{"compound": "InI3 adsorbed on α-cristobalite SiO2(101) with 4.9 single silanols per nm²", "system": "coverage 0.61 per nm², intact", "method": "HSE06-D3//r²SCAN+rVV10", "remark": "the same calculation in r2SCAN+rVV10 missed its lab check; counts from the monomer, though the vapour can be largely dimers", "adsorption energy (negative if bound) [eV]": -1.35}